DFT results

## AlCu (space group R-3m), (10-10) surface, 5.6 Å film
MACE-MPA-0 (machine-learned potential) results
surface energy γ: 1.0 J/m²

## TiTaGe2Si2 (space group C2), (100) surface, 4.2 Å film
r2SCAN results
surface energy γ: 1.4 J/m²

## α-ZrSi (space group Pnma, #62), (100) surface plane, slab thickness = 10.5 Å
PET-OMAD-S (machine-learned potential) results
surface energy γ: 2.4 J/m²

## InNaSeTe (space group C2/m, #12), (100) surface plane, slab thickness = 4.0 Å
PET-OMAD-S (machine-learned potential) results
surface energy γ: 0.1 J/m²

## NiCo2Si6 (space group P-3m1, #164), (11-20) surface plane, slab thickness = 5.6 Å
SevenNet-l3i5 (machine-learned potential) results
surface energy γ: 1.6 J/m²

## AlNi (space group Pmmn, #59), (001) surface plane, slab thickness = 20.4 Å
EAM (force field) results
surface energy γ: 1.7 J/m²

## ZrN (space group P63/mmc, #194), (10-10) surface plane, slab thickness = 8.2 Å
r2SCAN results
remark: doubtful: it includes the strain energy of another functional's geometry
surface energy γ: 1.7 J/m²

## HfTaN2 (space group P-6m2), (11-20) surface, 7.5 Å film
LDA results
surface energy γ: 3.0 J/m²